Computed values

| Crystal | Case | Method | Remark | Shortest bond length Hf-O [Å] | Longest bond length Hf-O [Å] | Bond length Hf-Cl (to the adsorbate) [Å] |
|---|---|---|---|---|---|---|
| bare m-HfO2(001) surface | surface Hf atom (bonded to 5 O, and to Cl of the adsorbate; 0.8 Å below the adsorbate-free surface's top heavy atom; one of 2 alike) beside reacted SiCl4 (split into Cl3Si (on Hf and O) and Cl (on Hf)), coverage 0.95 per nm² | r²SCAN+rVV10 | the surface is metastable, as it has a lower form; includes a rearrangement of the slab; other products may be lower | 1.96 | 2.19 | 2.58 |